Simulation summary

compound & space group & case & theory & remark & E_surf [J m⁻²] \\
\hline
Bi3SbSe2Te4 & Cm, no. 8 & (010) facet, slab thickness = 6.4 Å & PBE & doubtful: it includes the strain energy of another functional's geometry & 0.49 \\